DFT results

Calculations on BiCuO2 (space group P63/mmc) with HSE06 yield a computed smallest valence-to-conduction band gap at the same k-point of 2.734 eV and a 50th-percentile optical transition energy of 6.553 eV. Calculations on Cd3Be2SSe4 (space group I-4m2) with evGW0@r2SCAN yield a computed smallest valence-to-conduction band gap at the same k-point of 2.166 eV. Calculations on KSbI4 (space group C2/m) (-0.75% biaxial strain in the (100) plane) with evGW0@r2SCAN yield a computed smallest valence-to-conduction band gap at the same k-point of 3.008 eV. With r2SCAN+D3(BJ), we obtain for Sn3Hf2Se10 (space group C2/m) (+0.75% (001) biaxial strain) (remark: doubtful: the gap is so narrow that the bands may be crossed or inverted) a computed smallest valence-to-conduction band gap at the same k-point of 0.475 eV. With LDA, we obtain for SnGe4SSe4 (space group R3m) a computed smallest valence-to-conduction band gap at the same k-point of 0.441 eV. Calculations on SnLi2S2Se (space group Cmc21) with r²SCAN yield a computed smallest valence-to-conduction band gap at the same k-point of 2.590 eV. With HSE06, we obtain for Y2GaAlN4 (space group C2/m) a computed smallest valence-to-conduction band gap at the same k-point of 2.777 eV. Calculations on Pb7Se3Te4 (space group R-3m) (R-3m atomic arrangement with 43% mixed pairs) with HSE06 yield a computed smallest valence-to-conduction band gap at the same k-point of 1.035 eV.